First-principles data

When monoclinic PbZn$_3$Se$_2$Te$_2$ (space group Cm, no. 8) is calculated with hybrid DFT (HSE06), the conduction-band effective mass is 0.22 mₑ. We ran optPBE-vdW on In2Ga3Sb2As3 (space group Imm2) and found that its ΔH$_f$ is -0.19 eV per atom. We ran hybrid DFT (HSE06) on monoclinic Ba$_2$YAg$_5$S$_6$ (space group C2/m, no. 12) ((010)-plane biaxial strain: +0.5%) and found that its calculated E$_g$ (direct) is 2.304 eV. When triclinic KYIn$_2$I$_2$Cl$_4$ (space group P1, no. 1) is calculated with DFT-PBEsol (remark: doubtful: two programs disagree under PBEsol), the conduction-band effective mass is 1.66 mₑ.